Computed values

| compound | symmetry | functional | remark | net magnetization [Bohr magnetons per atom] |
|---|---|---|---|---|
| SnVO4 | Cmmm | r2SCAN+U | - | 0.2 |
| LaIr3 | R-3m | optB86b-vdW | - | 0.0 |
| Ba2Bi2Te5 | P-3m1 | vdW-DF-cx | - | 0.0 |
| Mn3Fe4 | I4/mmm | DFT-r2SCAN | the magnetic order is undecided | 0.5 |